Simulation summary

Q: What does transition-state theory on rev-vdW-DF2//r2SCAN+rVV10 give for RuO4 adsorbed on a full inhibitor layer of (dimethylamino)dimethyl(octyl)silane (bound by SiMe2(nOct)(NMe2) → SiC12H28N* + ½ H2; 1.9 per nm²), less one molecule per cell, on bare Ru(0001) surface (cell footprint 1.57 nm²) (remark: not checked against measurements; the reference layer relaxed to a lower form; with estimated vibrations)?
A: The Arrhenius E_des for intact molecular desorption at 250 °C is 3.63 eV, the 150 °C rate constant for desorption as the intact molecule, as log10(k/s⁻¹) is -25.5, the 250 °C rate constant for desorption as the intact molecule, as log10(k/s⁻¹) is -17.2 and the 350 °C rate constant for desorption as the intact molecule, as log10(k/s⁻¹) is -11.6.

Q: What does transition-state theory on rev-vdW-DF2//r2SCAN+rVV10 give for tricarbonyl(trimethylenemethane)ruthenium adsorbed on bare Cu(110) surface (surface cell area 1.08 nm², p = 10 Pa) (remark: this method missed its lab check on desorption; the adsorbed molecule has a nearly broken bond)?
A: The log10(equilibrium coverage) of the molecularly adsorbed species at 250 °C, as a fraction of sites and with reactions neglected is 0.0.

Q: What does transition-state theory on rev-vdW-DF2//r2SCAN+rVV10 give for the reaction C2H3O2* + N2H4 → AcOH + NHNH2* at a full inhibitor layer of acetic acid (bound by AcOH + OH* → C2H3O2* + H2O; 0.7 per nm²) on methylated amorphous SiO2 with 2.8 Si-CH3/nm² and 1.4 OH/nm² (model of SiOCH) (surface cell area 1.45 nm², p = 10 Pa) (remark: r2SCAN+rVV10 missed its lab check on layers' densities and losses; a higher saddle may lie on the way; one patch of a glass that a learned potential made; the slab may have a lower form)?
A: The Arrhenius activation energy E_a with the adsorbed state as initial state, T = 250 °C is 0.65 eV, the decadic logarithm of the rate coefficient in s⁻¹ for reaction out of the adsorbed state at 250 °C is 6.4, the log10 k_r (reverse reaction, k_r in s⁻¹) at 250 °C is 10.0 and the log10 of the reactive uptake coefficient at 250 °C is -6.9.

Q: What does transition-state theory on r2SCAN+rVV10 give for the reaction RuO4 → RuO3* + O* at a full inhibitor layer of 1-hexyne (bound by BuCCH → C6H9* + ½ H2; 5.6 per nm²), less one molecule per cell, on bare TiN(100) slab (surface cell area 1.78 nm², p = 10 Pa) (remark: not checked against measurements; a surface atom is drawn up, over an unknown barrier; from a constrained structure, not a true saddle; its electronic state is in doubt; the adsorbed precursor is ionized, so this holds only at about one per cell; the inhibitors move aside, over an unknown barrier; the top may be a constrained point on the way into the layer; the top of the way in, as none of the reaction's own was located; with estimated vibrations)?
A: The log₁₀ of the Arrhenius prefactor for the surface reaction starting from the adsorbed state, in s⁻¹, at 250 °C is 12.1 and the decadic logarithm of the rate coefficient in s⁻¹ for reaction out of the adsorbed state at 250 °C is 9.5.

Q: What does transition-state theory on optB88-vdW//r2SCAN+rVV10 give for tetrakis(dimethylamido)hafnium adsorbed on a full inhibitor layer of FC6H4NH2 (bound by FC6H4NH2 + OH* → C6H5NF* + H2O; 3.3 per nm²) on OH-terminated amorphous HfO2 (6.7 OH nm⁻²) (cell footprint 1.19 nm²) (remark: not checked against measurements; one patch of a glass that a learned potential made; with estimated vibrations)?
A: The Arrhenius E_des for intact molecular desorption at 250 °C is 1.02 eV, the 150 °C rate constant for desorption as the intact molecule, as log10(k/s⁻¹) is 7.0, the 250 °C rate constant for desorption as the intact molecule, as log10(k/s⁻¹) is 9.3 and the 350 °C rate constant for desorption as the intact molecule, as log10(k/s⁻¹) is 10.9.

Task: estimate the transition-state theory on optB88-vdW//r2SCAN+rVV10 result for HfCl4 adsorbed on a full inhibitor layer of (3-aminopropyl)triethoxysilane (bound by APTES → SiC9H22NO3* + H*; 1.7 per nm²) on a-Si3N4 with 4.3 NH2/nm² and 4.3 NH/nm² (cell footprint 1.16 nm²) (remark: not checked against measurements; one patch of a glass that a learned potential made; the reference layer relaxed to a lower form; the slab has a lower form; with estimated vibrations).
Answer: Arrhenius E_des for intact molecular desorption at 250 °C 1.76 eV, 150 °C rate constant for desorption as the intact molecule, as log10(k/s⁻¹) -3.9, 250 °C rate constant for desorption as the intact molecule, as log10(k/s⁻¹) 0.2 and 350 °C rate constant for desorption as the intact molecule, as log10(k/s⁻¹) 2.9

Task: estimate the rev-vdW-DF2//r2SCAN+rVV10 result for (cyclopentadienyl)trimethoxohafnium adsorbed on a full inhibitor layer of acetic acid (bound by AcOH → C2H3O2* + ½ H2; 7.4 per nm²), less one molecule per cell, on bare W(110) surface (cell footprint 1.48 nm²) (remark: not checked against measurements).
Answer: adsorption energy for molecular (undissociated) adsorption, negative if favorable -0.38 eV